Simulation summary

AlN, Ge dopant on an Al site complexed with a Li dopant on an Al site, charge +1, spin 1, about C1 symmetry, nucleus: Al with 4 N at 1.86 to 1.89 Å, 1.89 Å from the atom with the most spin by DD-PBE0 on HSE06 geometries (remark: the ground state is unsure; the sign means little, as η is near 1) => aluminum-27 nuclear quadrupole coupling eQV_zz/h 4.04 MHz
InN, Mo dopant on an In site, net charge +3 e by PBEsol (remark: from a small supercell, whose images affect the defect strongly) => shortest Mo–N interatomic distance 1.87 angstrom, distance from Mo to each of its 2nd to 4th closest N neighbours 1.89 angstrom
reaction SiN(CH3)2* → N(CH3)2* + Si* on Ru/Si-terminated CsCl-type RuSi(110) precovered with 6.2 C per nm², cell cross-section 0.97 nm^2 by r2SCAN+rVV10//rev-vdW-DF2 (remark: not checked against measurements; the surface itself rearranges; the layer rearranges into a higher form than its reference, and a lower one may exist; an adsorbed state may be short-lived; may include a further rebuilding of the surface) => ΔE_rxn (species adsorbed separately) -0.39 eV
TaCl5 adsorbed on Si-terminated TaSi2(10-12) with 11.8 × 10¹⁴ atoms/cm² of predeposited Si, cell cross-section 1.53 nm^2 by rev-vdW-DF2 (remark: a ligand has nearly left the adsorbed molecule) => minimum adsorbate–surface Ta–Si distance 2.73 angstrom, minimum adsorbate–surface Cl–Si distance 2.17 angstrom, length of the longest Ta-Cl bond within the adsorbed species 2.86 angstrom